Calculated properties

- Ru$_{2}$Al$_{3}$ intermetallic (I4/mmm, #139), vacancy-mediated migration of Li, on Al's site, paired with a vacancy of Al: optB86b-vdW on r2SCAN geometries (remark: not checked against measurements) solute-vacancy binding energy (positive if they attract) -0.10 eV